Simulation summary

[DFT-r2SCAN] Si, B_Si-Zn_Si, N↑ − N↓ equivalent to 0 μB at q = -1 and 1 μB at q = -2 (remark: the pair isn't bound at some charges; such energies were too low in their lab check): vertical electron photoionization energy of the defect in charge state -2 = 0.36 eV, vertical emission energy for recombination of a valence band hole with the defect in charge state -2 = 0.41 eV
[DFT-r2SCAN] wurtzite GaN (space group P63mc), N on Ga's site, net spin 1 μB at charge -1 and 2 μB at charge -2 (remark: the spin is unsure; such energies were too low in their lab check): vertical electron photoionization energy of the defect in charge state -2 = 0.77 eV, vertical emission energy for recombination of a valence band hole with the defect in charge state -2 = 1.60 eV
[HISS] m-HfO2, Si_Hf defect, N↑ − N↓ equivalent to 1 μB at q = -1 and 0 μB at q = -2 (remark: such values missed their lab check): vertical electron photoionization energy of the defect in charge state -2 = 2.13 eV
[HISS] monoclinic InGaZnO4 (space group P2/m), W_In defect, ordered-cation cell, In site, coordination number 6 (O), d_avg = 2.19 Å, M = 1 μB (q = +2), M = 2 μB (q = +1) (remark: such values missed their lab check): vertical electron photoionization energy of the defect in charge state +1 = 2.07 eV, vertical emission energy for recombination of a valence band hole with the defect in charge state +1 = 1.98 eV
[HISS] 4H-SiC (space group P63mc), Se on C's site, on the hexagonal site of C, net spin 0 μB at charge +2 and 1 μB at charge +1 (remark: such values missed their lab check): vertical electron photoionization energy of the defect in charge state +1 = 1.54 eV, vertical emission energy for recombination of a valence band hole with the defect in charge state +1 = 2.14 eV
[DFT-r2SCAN] beta-Si3N4 (space group P63/m), O on N's site, on the N site with 3 Si neighbours at a mean 1.73 Å, net spin 0 μB at charge +1 and 1 μB at charge 0 (remark: one charge is never the lowest (negative U); such energies were too low in their lab check): vertical electron photoionization energy of the defect in charge state 0 = 4.21 eV, vertical emission energy for recombination of a valence band hole with the defect in charge state 0 = 0.78 eV
[HISS] hexagonal La2O3, Al_La defect, N↑ − N↓ equivalent to 0 μB at q = 0 and 1 μB at q = -1 (remark: depends on the cell's size; such values missed their lab check): vertical electron photoionization energy of the defect in charge state -1 = 1.54 eV
[DD-r2SCAN] zinc-blende SiGe (space group F-43m), B_i defect, ordered alloy, total magnetic moment 1 μB for q = 0 and 0 μB for q = -1, metastable configuration for q = -1 (remark: one charge is never the lowest (negative U); a lower electronic state was found; such values missed their lab check): vertical electron photoionization energy of the defect in charge state -1 = 0.42 eV, vertical emission energy for recombination of a valence band hole with the defect in charge state -1 = 0.68 eV
[HISS] beta-Ga2O3, Cr_Ga defect, on Ga bonded to 4 O at 1.84 Å on average, magnetization 1 μB per cell at charge +2 and 2 μB per cell at charge +1, not the lowest-energy form at charge +1 (remark: the host also self-traps holes; such values missed their lab check): vertical excitation energy from the VBM to the defect level, initial charge state +2 = 2.59 eV
[DFT-HSE06] bixbyite In2O3, Li_In defect, at the In site with 6 O neighbors (average distance 2.19 Å), spin moment 1 μB in the +1 charge state and 0 μB in the 0 charge state (remark: the same atoms are lower as another defect; the host also self-traps holes; such energies were too low in their lab check): vertical excitation energy from the VBM to the defect level, initial charge state +1 = 1.72 eV
[DFT-HSE06] Ge, Pt_Ge defect, N↑ − N↓ equivalent to 1 μB at q = -1 and 0 μB at q = -2 (remark: the spin is unsure; such energies were too low in their lab check): vertical electron photoionization energy of the defect in charge state -2 = 0.22 eV, vertical emission energy for recombination of a valence band hole with the defect in charge state -2 = 0.57 eV
[DFT-HSE06] baddeleyite (ZrO2), Ru_Zr defect, N↑ − N↓ equivalent to 0 μB at q = -2 and 1 μB at q = -3 (remark: a lower electronic state was found; one charge is never the lowest (negative U); such energies were too low in their lab check): vertical electron photoionization energy of the defect in charge state -3 = 2.69 eV
[DFT-r2SCAN] AlN, H_i defect, spin state with total moment 0 μB for defect charge +1 and 1 μB for defect charge 0, metastable form of the defect at charge 0 (remark: one charge is never the lowest (negative U); such energies were too low in their lab check): vertical electron photoionization energy of the defect in charge state 0 = 2.36 eV, vertical emission energy for recombination of a valence band hole with the defect in charge state 0 = 2.55 eV
[DD-r2SCAN] alpha-Al2O3, Fe_Al defect, N↑ − N↓ equivalent to 4 μB at q = -1 and 3 μB at q = -2 (remark: such values missed their lab check): vertical electron photoionization energy of the defect in charge state -2 = 2.47 eV, vertical emission energy for recombination of a valence band hole with the defect in charge state -2 = 7.68 eV, vertical excitation energy from the VBM to the defect level, initial charge state -1 = 10.13 eV